DFT results

[PET-MAD-S 1.6 (machine-learned potential)] nickel carbide in P6₃22, no. 182, +1.5% biaxial strain in the (10-10) plane: energy difference ΔE with respect to the unstrained lattice = 3.673 meV per atom, average in-plane stress (σxx + σyy)/2 (tensile > 0) = 4.123 GPa
[r2SCAN meta-GGA] Ba2WAlO6 in Fm-3m: Poisson's ratio from the Hill-averaged bulk and shear moduli = 0.269, longitudinal sound velocity vl (polycrystalline) = 6.396 km s⁻¹, transverse wave speed cT in a polycrystalline solid = 3.596 km s⁻¹, Debye temperature ΘD from the average sound velocity = 513.7 K
[r2SCAN meta-GGA] delafossite silver aluminate in R3̄m, no. 166: optical absorption threshold at 10 per micron = 3.388 eV, reflectivity at 589 nm = 17.66 %, real refractive index (589 nm) = 2.450, extinction coefficient κ (λ = 589 nm) = 0.000, real refractive index (193 nm) = 0.923, extinction coefficient κ (λ = 193 nm) = 1.136
[PET-OMat-S (machine-learned potential)] Fe₅Co₃B₈ in Cm, no. 8: atomic volume = 7.9 Å3/atom
[r²SCAN+D3(BJ)] TiWS₃Se in R3m, no. 160: atomic volume = 19.0 Å3/atom
[HSEsol] Cr₃Fe in Pm3̄n, no. 223 (remark: doubtful): wavenumber of the lowest-lying optical phonon at the Brillouin zone centre (negative if imaginary) = -59.41 1/cm
[OFR2] Ni₅PdSi₃ in Amm2, no. 38: electronic DOS in a window of about ±0.2 eV centered on the Fermi energy = 0.296 states/eV per atom
[HSE06+D3(BJ)] TlOBr in Pmmn, no. 59: atomic volume = 22.1 Å3/atom
[DFT (PBEsol)] In₂HfSiO₇ in Cm, no. 8, -0.8% uniaxial strain along [001]: calculated VBM–CBM gap = 2.75 eV
[SevenNet-0 (machine-learned potential)] Zr2CoSi2 in C2/m, -1.5% uniaxial strain along [001]: atomic volume = 16.0 Å3/atom
[DFT (PBEsol)] FePt₂Mn₆ in C2/m, no. 12, on the lattice of FePt2Ni6 (remark: doubtful): electronic DOS in a window of about ±0.2 eV centered on the Fermi energy = 1.088 states/eV per atom, degree of spin polarisation around EF = -12.12 %, highest spin moment of any atom = 1.631 μ_B
[rev-vdW-DF2] Sn₄PtS₁₀ in C2/m, no. 12: calculated minimum direct band gap = 1.393 eV
[MACE-MPA-0 (machine-learned potential)] AgNa₂AsS₄ in Pmn2₁, no. 31 (remark: without LO-TO splitting): highest-frequency Γ mode without LO–TO splitting = 367 1/cm
[DFT-LDA] LiMnAu₂ in Fm3̄m, no. 225: net magnetic moment μ = 0.98 μB/atom
[DFT (PBEsol)] PbGe₁₁Si₂ in R3m, no. 160: electronic DOS in a window of about ±0.4 eV centered on the Fermi energy = 0.120 states/eV per atom
[EAM (force field)] TiTaAl in P63/mmc: C44 = 12.12 GPa, Poisson's ratio from the Hill-averaged bulk and shear moduli = 0.391, longitudinal sound velocity vl (polycrystalline) = 4.369 km s⁻¹, transverse wave speed cT in a polycrystalline solid = 1.848 km s⁻¹, Debye temperature ΘD from the average sound velocity = 236.3 K